Computed values

Task: estimate the DFT (r2SCAN) result for Zn substituting for Ru at the Σ3 (111)[1-10] symmetric tilt grain boundary in RuAl with the CsCl structure (solute on the Ru site 2.6 Å away from the interface plane, boundary area of 0.62 nm² per solute atom) (remark: not checked against measurements).
Answer: segregation energy relative to a substitutional site in bulk RuAl (negative = favorable segregation) 0.17 eV

Q: What does RPBE give for Ta replacing Ru at the coincidence interface of RuAl(110) with O-terminated α-quartz SiO2(0001) (one impurity atom per 1.26 nm², near-coincidence match of 10:6 surface cells, in-plane rotation 0°, misfit accommodated by straining SiO2 1.1% and -1%) (remark: not checked against measurements; an idealized interface, with no sites tried inside the SiO2; the partner has distorted; the host has moments that may be an artifact; the interface was relaxed in a higher electronic state)?
A: The E_seg at the most stable segregation site, relative to a substitutional site in bulk RuAl (negative if bound) is -2.29 eV.